Formula; System; Functional; Remark; Result
SiH4* dissociation to SiH3* + H* on Cl/Rh(111) with 4.0 Cl atoms/nm²; supercell area of 1.01 nm²; optB88-vdW//rev-vdW-DF2; "the same calculation in rev-vdW-DF2 missed its lab check on clean surfaces' barriers; any barrier to entering the layer is left out; no saddle was found on the path; further bonds break past the saddle"; energy of the proposed path's top relative to the gas-phase reactant -0.46 eV
elementary step Al(C2H5)3* → Al(C2H5)2* + C2H5* on the Al/Ni termination of NiAl(110) in the presence of 22.4 preadsorbed Ni atoms/nm²; supercell area of 0.94 nm²; r²SCAN+rVV10//rev-vdW-DF2; "the same calculation in rev-vdW-DF2 missed its lab check on clean surfaces' barriers; the surface itself rearranges; may include the slab's own magnetism; the program warned about an electronic state; the layer rearranges into a lower form than its reference; no saddle was found on the path; a reactant or product has no intact minimum; further bonds break past the saddle"; "energy of the proposed path's top relative to the gas-phase reactant -3.03 eV; energy of the proposed path's top less that on the clean surface, both relative to the gas -1.85 eV"
SiHF3* → SiF3* + H* on Mo(110); -; RPBE//rev-vdW-DF2; "it probably has a faster way to split; no saddle, as the path falls straight to the products; the top lies below the separated reactants or products"; energy of the proposed path's top relative to the gas-phase reactant 0.16 eV
the reaction SiH3OH* → SiH2OH* + H* on Ru(10-15); -; r²SCAN+rVV10//rev-vdW-DF2; "the same calculation in rev-vdW-DF2 missed its lab check; it probably has a faster way to split; no saddle, as the path falls straight to the products; a reactant or product has no intact minimum"; energy of the proposed path's top relative to the gas-phase reactant -3.38 eV